Simulation summary

LDA run on tetragonal CaFe2Al3 in P4/mmm, lattice fixed to that of CaRu2Al3 finished: calculated band-gap energy = 0.00 eV